Simulation summary

| crystal | space group | case | functional | remark | DOS near EF (about ±0.4 eV) [states/eV per atom] |
|---|---|---|---|---|---|
| MgSc2Ru4Al | P4/mmm | - | MS1 | - | 0.952 |
| D022 vanadium trialuminide | - | antimony-on-aluminum substitution (site 2 of 2), 1 in 27 | GGA-PBEsol | doubtful: the average over energy may be far from the value at the Fermi level itself, and can even change the other way | 0.468 |